Crystal, Symmetry, Case, Functional, Result, experiment
orthorhombic MnS, "Cmc2₁, #36", on the lattice of MnSe, PBEsol, highest phonon frequency at q = 0 for the cell used in the calculation 261.5 cm⁻¹; largest atomic spin magnetic moment 4.178 μB, "unstrained MnS (α, Fm-3m): ordered moment = 5 μB (for Mn, low temperature, neutron diffraction)"
In4Al2NAs5, Pm, -, PBEsol, highest phonon frequency at q = 0 for the cell used in the calculation 480.2 cm⁻¹, -
orthorhombic Bi₂O₆S, "Ccce, #68", -, r2SCAN+D3(BJ)-ATM, highest phonon frequency at q = 0 for the cell used in the calculation 1129 cm⁻¹, -
trigonal HfSSe, "P3m1, #156", 1 + 1 superlattice, r2SCAN+D3(BJ), highest phonon frequency at q = 0 for the cell used in the calculation 309.3 cm⁻¹, -
orthorhombic Ca₃SSe₂, "Immm, #71", -, PBEsol, highest phonon frequency at q = 0 for the cell used in the calculation 263.0 cm⁻¹, -
trigonal BiCsF₆K, "P3m1, #156", -, PBEsol, highest phonon frequency at q = 0 for the cell used in the calculation 460.3 cm⁻¹, -
monoclinic ordered MgAl₀.₅Ga₀.₅AsO, "Pc, #7", -, PBEsol, highest phonon frequency at q = 0 for the cell used in the calculation 589.8 cm⁻¹; mixing energy relative to MgGaAsO and MgAlAsO in the Pca21 structure 0.602 meV/atom; directional harmonic mean hole mass ⟨1/m_h*⟩⁻¹ 1.302 m_0, -
monoclinic ordered MgGe₂Te₁.₅Se₁.₅, "Cm, #8", -, PBEsol, highest phonon frequency at q = 0 for the cell used in the calculation 251.2 cm⁻¹, -